DFT results

According to DFT-LDA, a neutral N vacancy (next to 1 In, 3 Sc and 2 Y) in Y2Sc2InN5 [C2/m] (30-atom cell, from the pure elements) (remark: doubtful: it includes the strain energy of another functional's geometry) has an energy of formation of 3.75 eV. According to DFT (PBE), HfNb2Zr3Zn6 [Cmm2] has a crystal density of 7.987 g/cm³, a ⟨dNN⟩ of 2.782 Å, a unit-cell edge length a of 4.225 Å, a lattice constant b of 12.60 Å, a c-axis lattice parameter of 8.045 Å and an avg. distance from Hf to its 12 NNs of 3.020 Å.